{"formula": "orthorhombic Pb₃SnSe₂S₂", "sg": "Pmm2", "case": "SL with (m, n) = (2, 2)", "xc": "WC", "formation energy [eV/atom]": -0.6}
{"formula": "rhombohedral FeCoPt₆", "sg": "R-3m", "case": "SL with (m, n) = (2, 2)", "xc": "DFT-PBEsol", "formation energy [eV/atom]": -0.1}
{"formula": "cubic Cr₃Au", "sg": "Pm-3n", "xc": "SevenNet-0 (machine-learned potential)", "formation energy [eV/atom]": 0.3}
{"formula": "tetragonal FrCsPtH₂", "sg": "I4mm", "case": "SL with (m, n) = (1, 1)", "xc": "hybrid DFT (HSE06)", "formation energy [eV/atom]": -0.3}